Simulation summary

Hg2TaOF5 (space group P1) / G₀W₀@r²SCAN, before the exciton / calculated G0W0 band gap without excitonic effects 5.51 eV
Ba2Ag2Te3 (space group R-3m) / G₀W₀@r²SCAN, before the exciton / calculated G0W0 band gap without excitonic effects 2.33 eV
CsHg5Cl11 (space group C2/m) / G₀W₀@r²SCAN, before the exciton / calculated G0W0 band gap without excitonic effects 4.96 eV
KSnTaS5 (space group P1) / G₀W₀@r²SCAN, before the exciton / calculated G0W0 band gap without excitonic effects 2.60 eV